{"formula": "antiperovskite PbSr3O (110)", "sg": "#221", "xc": "r2SCAN", "vacuum work function [eV]": 1.8}
{"formula": "monoclinic GaNaGeS4", "sg": "#14", "xc": "r²SCAN+rVV10", "heat of formation [eV/atom]": -0.8}
{"formula": "Pd5GeSb", "sg": "P63cm", "xc": "r²SCAN+rVV10", "calculated VBM–CBM gap [eV]": 0.0}
{"formula": "monoclinic MgB2O4 (magnesium metaborate)", "sg": "#15", "xc": "HSE06 (on a learned potential's structures, which DFT didn't relax again where its forces were small, with any size correction from that potential's own relaxations, and in HSE06's lattice)", "remark": "here with no correction for the supercell's size", "Em(V_O) along the lowest-barrier path (HSE06) [eV]": 1.38}
{"formula": "orthorhombic V4P3", "sg": "#63", "xc": "r2SCAN", "bulk modulus B0 [GPa]": 163}
{"formula": "Pb2SnO4", "sg": "P42/mbc", "case": "(100) surface", "xc": "r²SCAN+rVV10", "surface energy γ [J/m²]": 0.6}
{"formula": "hexagonal In3Pd2Hf3", "sg": "#189", "xc": "r2SCAN", "heat of formation [eV/atom]": -0.5}
{"formula": "rhombohedral Hf3Sc5N8", "sg": "#166", "xc": "r²SCAN+rVV10", "G-modulus [GPa]": 188, "Young's modulus [GPa]": 447}
{"formula": "Hg2ZnSe3", "sg": "Cc", "case": "start: HSE06", "xc": "GW (G0W0@HSE06)", "calculated VBM–CBM gap [eV]": 0.8}
{"formula": "TlAsO2", "sg": "Cc", "xc": "vdW-DF-cx", "ρ [g/cc]": 7.01, "energy above the convex hull of competing phases [meV atom⁻¹]": -22}
{"formula": "LaScPt", "sg": "P4/nmm", "case": "(100) surface", "xc": "r²SCAN+rVV10", "vacuum work function [eV]": 2.9}
{"formula": "monoclinic Al2Te3 (aluminium telluride)", "sg": "#9", "xc": "r2SCAN", "bulk modulus B0 [GPa]": 26}
{"formula": "tetragonal GaTaIr2 (001)", "sg": "#123", "xc": "r2SCAN", "vacuum work function [eV]": 4.6}
{"formula": "alpha-hafnium oxyphosphate", "xc": "G0W0@r²SCAN, before the exciton", "calculated Eg (G0W0, no excitonic correction) [eV]": 8.08}
{"formula": "tetragonal ZnMgSi2As4 (100)", "sg": "#82", "xc": "RPBE", "remark": "on (100), next to Mg and Si", "dissociative adsorption barrier of gas-phase H2 (RPBE) [eV]": 0.662, "DFT-RPBE transition state energy for dissociative chemisorption of H2 [eV]": 0.66}
{"formula": "monoclinic Sc3Cu2CsTe6", "sg": "#12", "xc": "r²SCAN+rVV10", "heat of formation [eV/atom]": -1.1}
{"formula": "chalcopyrite InAuTe2", "xc": "r²SCAN+rVV10", "ρ [g/cc]": 7.16, "energy above the convex hull of competing phases [meV atom⁻¹]": 35, "cohesive energy [eV/atom]": 3.08, "electronic density of states at the Fermi level N(EF) [per eV per atom]": 0.00}
{"formula": "monoclinic Ga7Cu8SbO16 (20-1)", "sg": "#12", "xc": "r2SCAN", "surface energy γ [J/m²]": 0.5}
{"formula": "orthorhombic Sc4As3S", "sg": "#65", "xc": "r²SCAN+rVV10", "magnetization M [μB/atom]": 0.0}
{"formula": "hexagonal Tl3AsO4 (thallous arsenate)", "sg": "#173", "case": "(25-70) facet", "xc": "r2SCAN", "surface energy γ [J/m²]": 0.2}
{"formula": "hexagonal Co3Mn2Th", "sg": "#191", "xc": "r2SCAN", "heat of formation [eV/atom]": -0.1}
{"formula": "tetragonal Hg2Pd5Mg", "sg": "#139", "xc": "r2SCAN", "atomic volume [A^3/atom]": 16}
{"formula": "cubic Rb3SbSe3 (100)", "sg": "#198", "case": "atoms: as cut", "xc": "r²SCAN+rVV10", "semilocal ionisation potential IP = E_vac − EV [eV]": 4.26, "EA (semi-local DFT) [eV]": 1.62}
{"formula": "hexagonal Co7W", "sg": "#187", "xc": "r2SCAN", "maximum on-site magnetic moment [Bohr magnetons]": 2.03, "μ_0M_s [T]": 1.15, "magnitude of the spin polarization at the Fermi level [%]": 50, "E(lowest non-FM order) − E(FM) [meV per magnetic atom]": 64}